DFT results

Compound, Space group, Functional, Remark, Result
Tl4O4Cl2IBr, #42, SevenNet-0+D3(BJ) (machine-learned potential), -, bulk modulus B0 27 GPa
V2Co, #140, hybrid DFT (HSE06), without LO-TO splitting, highest phonon wavenumber at q = 0 (without LO–TO splitting) 359 cm^-1
TiSiC2, #186, DFT-PBEsol, without LO-TO splitting, highest phonon wavenumber at q = 0 (without LO–TO splitting) 790 cm^-1
BaMoF6, R-3, DFT (r2SCAN), "doubtful: the run may have ended in a false, metastable or unconverged electronic or spin state", electronic density of states near the Fermi level (within about 0.2 eV) 0.745 states/eV per atom